diamond cubic Si (space group Fd-3m), Au on Si's site next to interstitial Fe, charge 0, spin 3/2, about Cs symmetry, nucleus: Au with 4 Si at 2.33 to 2.47 Å and 1 Fe at 2.56 Å, part of the defect, 2.56 Å from the atom with the most spin / hybrid DFT (HSE06) (remark: transition-metal guests' couplings missed their lab check) / isotropic HFCC of gold-197 5.63 MHz / gold-197 anisotropic hf parameter b (A∥ = a + 2b) 2.05 MHz
α-Al2O3 (space group R-3c), interstitial Au, charge 0, spin 1/2, about C1 symmetry, nucleus: Au with 3 O at 2.13 to 2.23 Å and 4 Al at 2.28 to 2.41 Å, part of the defect and with the most spin / hybrid DFT (HSE06) (remark: transition-metal guests' couplings missed their lab check; this charge is never the stable one) / isotropic HFCC of gold-197 1859 MHz / gold-197 anisotropic hf parameter b (A∥ = a + 2b) 2.44 MHz